Calculated properties

1. interstitial H near the interface of Hf0.5Zr0.5O2/SiO2 on Si(001), 1.0 Å into the Si from interface 1, the upper (001) face of Si against SiO2, bonded to 2 Si at charge +1, bonded to 1 Si at charge -1, Fermi level at the VBM of Si, against H2 molecules: HSE06 hybrid DFT (remark: one site in one model; not converged with the cell's size; its depth differs with its charge; not checked against measurements) formation energy (q = -1) 2.00 eV
2. clean α-Al2O3(0001) surface, surface Al atom (bonded to 3 O, and to I of the adsorbate; 0.6 Å above the adsorbate-free surface's top heavy atom; one of 2 alike) beside reacted SiH2I2 (split into SiH (on O), H (on Al) and 2 × I (on Al)), surface concentration Γ = 0.73 nm⁻²: r2SCAN on r2SCAN+rVV10 geometries (remark: other products may be lower) ground-state Bader charge of Al 2.42 e, Bader atomic charge q(Al) in the core-hole final state, hole charge counted 2.57 e
3. N_O in amorphous In-Ga-Zn-O (In:Ga:Zn = 2:2:1), O site with bonds to Ga (1.85, 1.86 Å) and In (2.25 Å) before defect formation, εF at the CBM, μ = ½E(N2) and ½E(O2): HISS (remark: a learned potential made the glass; not checked against measurements, and a related check on crystals missed; one site in one model) defect formation energy, q = +1 6.50 eV, defect formation energy, q = -1 3.82 eV
4. zinc-blende aluminium antimonide, interstitial oxygen, defect charge of -2: HSE06 hybrid DFT O–Al distance to the 3 nearest Al neighbors 1.85 Å, O–Al stretching force constant for the 3 nearest Al neighbors 7.5 eV/Å², O–Sb distance to the 3 nearest Sb neighbors 3.07 Å, O–Sb stretching force constant for the 3 nearest Sb neighbors 2.3 eV/Å², O–Al distance (4th nearest Al atom) 3.26 Å, O–Al stretching force constant for the 4th nearest Al atom -0.5 eV/Å²
5. amorphous SiO2 with 4.1 OH/nm², reaction MoOF4 → MoOF3* + F* at a full inhibitor layer of acetic acid (bound by AcOH + OH* → C2H3O2* + H2O; 3.4 per nm²), less one molecule per cell,, surface cell area 1.45 nm²: rev-vdW-DF2//r2SCAN+rVV10 (remark: not checked against measurements; one patch of a glass that a learned potential made; the slab has a lower form) ETS relative to the separated reactants 0.62 eV, activation barrier from the adsorbed state 1.44 eV, ETS(inhibited) − ETS(uninhibited), each at its best site 0.68 eV, reaction energy to the adsorbed products, relative to the separated reactants 0.25 eV
6. hydrogen loss from adsorbed NH3 (NH3* → NH2* + H*) on the Ir(111) slab carrying 1.2 preadsorbed C5H4Me groups per nm², supercell area of 1.61 nm²: rev-vdW-DF2 (remark: this method missed its lab check on clean surfaces' barriers; the clean surface's cell may differ in width) change in transition-state energy from the clean surface, with both energies relative to the gas 0.15 eV
7. InGaZnO4 with an amorphous structure, O atom (of a hydroxyl; neighbours Ga at 1.86 Å (which has 5 O), In at 2.14 Å (5 O); H at 0.982 Å; 0.98 Å from the defect) at interstitial H (charge -1; as a hydroxyl; nearest metals Ga at 2.3 Å, In at 2.8 Å, In at 2.9 Å, In at 3.2 Å and In at 3.3 Å): r2SCAN ΔSCF (remark: a learned potential made the glass; it may ionize in a larger cell; metals trap two of the electrons, and in HSE06 such forms are almost never as stable as charge +1; without the cell's charged background, about 0.2 eV higher per unit of positive charge) O 1s binding energy relative to the average for oxygen in the defect-free film 1.33 eV
8. CuAu-I ordered InGaAs2 [P-4m2], Hf on Ga's site, In and Ga in alternate (001) planes (the real alloy is mostly random), charge +1, atom: Ga with 4 As at 2.46 to 2.50 Å, 4.2 Å from the defect: PBEsol ΔSCF on r2SCAN geometries (remark: such values missed their lab check, which had only other elements; one k-point can split like atoms by about 0.3 eV) EB(Ga 2p) − EB(Ga 2p, perfect crystal) 0.22 eV
9. the aqueous cleavage of the Si-O bond of Si(OSiH3)2(CH3)-OSiH3 (a cluster model of a low-k organosilicate) by HF, 3 further explicit waters, etchant at 1 mol/L, associative path: ωB97M-V/SMD//B3LYP-D4 (remark: this method missed its lab check) activation free energy at 25 °C (largest rise from the reactants or any earlier minimum) 71.4 kJ mol⁻¹, decadic logarithm of the Eyring–Polanyi rate per bond in s⁻¹ at 25 °C with etchant at 1 mol dm⁻³ 0.3, decimal logarithm of the second-order Eyring rate coefficient per bond in dm³ mol⁻¹ s⁻¹ at 25 °C and infinite dilution 0.3
10. tetragonal (P42/nmc) HfO2 with Mg on 3.12% of the cation sites and compensating vacancies on 1.56% of the O sites, clamped to the polar phase's (111) plane at +1% biaxial strain, in its own lowest orientation, one quasi-random Hf31MgO63 cell: HSE06 on r2SCAN+rVV10 geometries (remark: the same calculation in r2SCAN+rVV10 missed its lab check; the tetragonal cell is distorted, and is tetragonal only on average) energy relative to the polar o-phase (Pca2_1) film 48.7 meV per formula unit
11. (001)-oriented polar orthorhombic Hf0.5Zr0.5O2 (space group Pca2_1) between short-circuited carbon-terminated TiC(111) electrodes, 8 cation planes thick, ordered alloy, rock-salt TiC strained to fit the film, single domain, polarization counted from cubic fluorite: PBEsol on r2SCAN+rVV10 geometries (remark: not checked against measurements; an electrode reconstructed; an interface reacted) out-of-plane electric field E_film (negative if opposed to the polarization P) 1.2 MV/cm
12. m-hafnium(IV) oxide, substitutional tungsten impurity at the hafnium site, M_tot = 2 μ_B at q = -2, M_tot = 1 μ_B at q = -3, metastable state at q = -3: HSE06 + one-dimensional multiphonon theory (remark: one charge is never the lowest (negative U); the same atoms are lower as another defect; one charge would lose its carrier to a band; such values missed their lab check badly, and real capture can be far faster) direct multiphonon electron capture cross-section at room temperature, charge state -2 2.2e-22 cm², direct multiphonon electron capture cross-section at 450 K, charge state -2 1.1e-20 cm², direct multiphonon rate coefficient for electron capture at room temperature into the defect with initial charge q = -2 2.1e-15 cm³/s, apparent activation energy for thermally activated electron capture, from σn(T) near 300 K, capture at charge -2 0.29 eV